AgAlTe4Zn2 in I-42m; r2SCAN, Reuss's bound at 300 K; Reuss bulk modulus KR at 300 K (r2SCAN) 47.0 GPa
SSiTe in C2/m; HSE06; magnetic moment per atom 0.0 μB per atom
Cs2Se in Pnma; HSE06; computed energy gap 3.0 eV
BiKO2 in C2/c, temperature: 300, grain: 20, mass of: K, mass: 133.0; Boltzmann equation in r2SCAN, with K's mass set to 133; relative coherence contribution to the lattice thermal conductivity at 300 K (BTE, r2SCAN, one element's mass changed) 6.43 %; Γ_4ph/Γ_total of heat-carrying phonons at 300 K (r2SCAN, BTE, mass of one element changed) 12.2 %; phonon mean free path at 50% cumulative lattice thermal conductivity at 300 K (BTE, r2SCAN, one element's mass changed) 24.9 nm; lattice thermal conductivity along the a axis at 300 K from the Boltzmann transport equation in r2SCAN with the atomic mass of one element changed 2.32 W/m-K; r2SCAN lattice thermal conductivity κ_lat in the b direction at 300 K from the Boltzmann transport equation with one element's mass altered 1.21 W/m-K; phonon thermal conductivity in the c direction at 300 K from the BTE with r2SCAN force constants and one element assigned a different mass 2.40 W/m-K
Li5TaO5 in C2/m; r2SCAN+rVV10; ρ 4.64 g/cc; energy above the lowest-energy combination of other phases 7 meV/atom; atomization energy per atom 5.32 eV per atom
(01-11) Ca4O6Si surface in R-3c; r²SCAN; surface formation energy 1.1 J m⁻²
B3O6Sc in Ibam, temperature: 300; r²SCAN; κL along the highest-κ direction at 300 K (r2SCAN, BTE) 9.75 W/m-K; isotope-pure κph at T = 300 K, averaged over directions (BTE, r2SCAN) 7.34 W/m-K; Γ_4ph/Γ_total of heat-carrying phonons at 300 K (r2SCAN, BTE) 9.9 %; phonon mean free path at which the normalized cumulative κL reaches 0.5 (BTE with r2SCAN, T = 300 K) 15.4 nm; a-axis lattice thermal conductivity at 300 K (r2SCAN, phonon BTE) 6.14 W/m-K; phonon thermal conductivity along b at 300 K from r²SCAN Boltzmann transport calculations 5.68 W/m-K
RaSrMgP2 in Cmc21; Boltzmann equation in r2SCAN+rVV10; off-diagonal share of the lattice thermal conductivity at 300 K from r2SCAN Boltzmann transport 4.92 %; anisotropy factor κ_lat(max)/κ_lat(min) at T = 300 K from the BTE with the r2SCAN meta-GGA 2.72; worst-direction phonon thermal conductivity kph at 300 K (Boltzmann transport, r2SCAN) 1.16 W/m-K; r2SCAN BTE mode-averaged phonon linewidth normalized by frequency at 300 K 2.00 %; direction-averaged lattice thermal conductivity κL at 300 K from dispersion-corrected r2SCAN 2.15 W/m-K
Sc2SeSn in R-3m; r²SCAN; ρ 5.19 g/cc; energy above the lowest-energy combination of other phases 69 meV/atom; atomization energy per atom 4.68 eV per atom; DOS at EF 0.33 per eV per atom
CdTe5Zn4 in I-4m2; r2SCAN+rVV10; average volume per atom 29 Å3/atom
Ge4Sc2Ti3 in P2_1/c; r²SCAN; average volume per atom 17 Å3/atom
monoclinic O2Zr; HSE06; HSE06 birefringence at 248 nm 0.149; HSE06 refractive index at 248 nm 2.38
YMoB3 in P21/m; r2SCAN with the coupling to phonons; Sommerfeld coefficient γ (r2SCAN, SOC-corrected where applicable) 2.71 mJ/(mol K²)
In2PbS4 in Pnma; r2SCAN+rVV10; a-axis lattice thermal conductivity at 300 K (r2SCAN, phonon BTE) 0.61 W/m-K; phonon thermal conductivity along b at 300 K from r²SCAN Boltzmann transport calculations 1.07 W/m-K; r2SCAN BTE lattice thermal conductivity along c at 300 K 0.61 W/m-K; phonon mean free path at which the normalized cumulative κL reaches 0.5 (BTE with r2SCAN, T = 300 K) 3.1 nm; isotope-pure κph at T = 300 K, averaged over directions (BTE, r2SCAN) 0.76 W/m-K; Γ_4ph/Γ_total of heat-carrying phonons at 300 K (r2SCAN, BTE) 19.7 %
Co3F6O6Sb4 in R3; r2SCAN+rVV10, calibrated; IS (121Sb) -4.77 mm/s
olivine-type Mg2Se4Si; G0W0 from r2SCAN; computed minimum direct gap minus fundamental gap from G0W0, excluding exciton binding 0.00 eV